First-principles data

According to DFT (r2SCAN), an O vacancy with added H near the Al2O3/In-terminated InP(001) interface (0.1 Å into the amorphous Al2O3 from interface 1, the upper cation-terminated (001) face of InP against Al2O3) (remark: one site in one model; shallow levels aren't counted; the passivant doesn't stay bonded at the defect; a nearby site is lower; a lower state of another sort isn't counted; includes a wider rearrangement of the stack) has a most stable defect charge state with the Fermi energy at the valence-band maximum of InP of 3 e and a stable charge q at the InP conduction-band edge Fermi level position of 1 e.